Computed values

crystal, space group, functional, result
KLi3U2Se6, C2/m, r2SCAN+rVV10, centre of gravity of the occupied Se 4p states with respect to the Fermi energy -2.67 eV
Tl5AsSe, P21/m, r2SCAN+rVV10, centre of gravity of the occupied As 4p states with respect to the Fermi energy -2.45 eV; number of electrons in occupied 4p states per Se atom 4.5; centre of gravity of the occupied Se 4p states with respect to the Fermi energy -2.70 eV
Bi7Cu4S12, C2/m, r²SCAN, centre of gravity of the occupied S 3p states with respect to the Fermi energy -4.42 eV
BaEuPBr, R3m, r2SCAN+rVV10, centre of gravity of the occupied P 3p states with respect to the Fermi energy -1.92 eV; number of electrons in occupied 4p states per Br atom 5.5; centre of gravity of the occupied Br 4p states with respect to the Fermi energy -5.65 eV
Cs3In2Bi3, Cmcm, r2SCAN+rVV10, centre of gravity of the occupied Bi 6s states with respect to the Fermi energy -10.66 eV; number of electrons in occupied 6p states per Bi atom 3.8; centre of gravity of the occupied Bi 6p states with respect to the Fermi energy -1.90 eV
Ag4Sb3S8, R-3m, r²SCAN, centre of gravity of the occupied S 3p states with respect to the Fermi energy -3.30 eV
Sc6SbAs5, C2/m, r²SCAN, centre of gravity of the occupied As 4s states with respect to the Fermi energy -10.75 eV; number of electrons in occupied 4p states per As atom 4.1; centre of gravity of the occupied As 4p states with respect to the Fermi energy -2.68 eV
Cu2InSeS2, Cc, r²SCAN, centre of gravity of the occupied Se 4p states with respect to the Fermi energy -3.21 eV; number of electrons in occupied 3p states per S atom 4.8; centre of gravity of the occupied S 3p states with respect to the Fermi energy -3.64 eV
Y4BiSe3, Cmmm, r2SCAN+rVV10, centre of gravity of the occupied Se 4p states with respect to the Fermi energy -5.19 eV
YPdAs2, I4/mmm, r²SCAN, centre of gravity of the occupied As 4p states with respect to the Fermi energy -3.38 eV
AgBiAuTe3, P21/m, r2SCAN+rVV10, centre of gravity of the occupied Au 5d states with respect to the Fermi energy -4.53 eV; number of electrons in occupied 5s states per Te atom 1.9; centre of gravity of the occupied Te 5s states with respect to the Fermi energy -11.17 eV; number of electrons in occupied 5p states per Te atom 4.4; centre of gravity of the occupied Te 5p states with respect to the Fermi energy -2.67 eV
BaCu2BSe4, I-42m, r²SCAN, centre of gravity of the occupied Se 4p states with respect to the Fermi energy -2.94 eV
La2Ni2AsP, P-6m2, r²SCAN, centre of gravity of the occupied As 4s states with respect to the Fermi energy -11.28 eV; number of electrons in occupied 4p states per As atom 3.8; centre of gravity of the occupied As 4p states with respect to the Fermi energy -3.42 eV; number of electrons in occupied 3p states per P atom 3.9; centre of gravity of the occupied P 3p states with respect to the Fermi energy -3.49 eV
Sc3TiSn2C2, P3m1, r²SCAN, centre of gravity of the occupied Sn 5p states with respect to the Fermi energy -2.67 eV; number of electrons in occupied 2p states per C atom 3.5; centre of gravity of the occupied C 2p states with respect to the Fermi energy -2.54 eV
Ce2AsTe3, P-4m2, r2SCAN+rVV10, centre of gravity of the occupied As 4p states with respect to the Fermi energy -2.66 eV; number of electrons in occupied 5s states per Te atom 1.7; centre of gravity of the occupied Te 5s states with respect to the Fermi energy -11.16 eV; number of electrons in occupied 5p states per Te atom 4.3; centre of gravity of the occupied Te 5p states with respect to the Fermi energy -2.83 eV
La8Ge5Bi, I-4, r²SCAN, centre of gravity of the occupied Ge 4p states with respect to the Fermi energy -1.62 eV; number of electrons in occupied 6s states per Bi atom 1.5; centre of gravity of the occupied Bi 6s states with respect to the Fermi energy -10.97 eV; number of electrons in occupied 6p states per Bi atom 3.6; centre of gravity of the occupied Bi 6p states with respect to the Fermi energy -2.53 eV
Ba2Al2Ge2P, C2/m, r²SCAN, centre of gravity of the occupied Ge 4p states with respect to the Fermi energy -1.75 eV; number of electrons in occupied 3p states per P atom 4.5; centre of gravity of the occupied P 3p states with respect to the Fermi energy -2.22 eV
Ba2LaTe3, C2/m, r2SCAN+rVV10, centre of gravity of the occupied Te 5s states with respect to the Fermi energy -11.80 eV; number of electrons in occupied 5p states per Te atom 5.0; centre of gravity of the occupied Te 5p states with respect to the Fermi energy -3.52 eV
RbAm2SbS8, Cm, r2SCAN+rVV10, centre of gravity of the occupied Sb 5s states with respect to the Fermi energy -8.37 eV; number of electrons in occupied 5p states per Sb atom 2.4; number of electrons in occupied 3p states per S atom 4.4; centre of gravity of the occupied S 3p states with respect to the Fermi energy -2.74 eV
Y8As4PSe3, R-3m, r²SCAN, centre of gravity of the occupied P 3p states with respect to the Fermi energy -3.24 eV; number of electrons in occupied 4p states per Se atom 4.7; centre of gravity of the occupied Se 4p states with respect to the Fermi energy -4.88 eV
In3SbTe2, I4/mmm, r2SCAN+rVV10, centre of gravity of the occupied Sb 5p states with respect to the Fermi energy -2.74 eV; number of electrons in occupied 5s states per Te atom 1.7; centre of gravity of the occupied Te 5s states with respect to the Fermi energy -11.61 eV; number of electrons in occupied 5p states per Te atom 4.3; centre of gravity of the occupied Te 5p states with respect to the Fermi energy -3.26 eV
Y5InSe4, I4/m, r2SCAN+rVV10, centre of gravity of the occupied Se 4p states with respect to the Fermi energy -4.98 eV
Yb4As3, I-43d, r²SCAN, centre of gravity of the occupied As 4p states with respect to the Fermi energy -2.62 eV
AgIn4SnSe8, R3m, r2SCAN+rVV10, centre of gravity of the occupied Sn 5s states with respect to the Fermi energy -7.18 eV; number of electrons in occupied 5p states per Sn atom 1.9; number of electrons in occupied 4p states per Se atom 4.5; centre of gravity of the occupied Se 4p states with respect to the Fermi energy -3.49 eV